DFT results

formula; space group; functional; remark; density of states N(E) averaged over approximately EF ± 0.2 eV [states/eV per atom]
OTe3Zn4; P-43m, #215; rVV10; doubtful; 0.313
Zr3TaN4; Pmm2; DFT-LDA; -; 0.358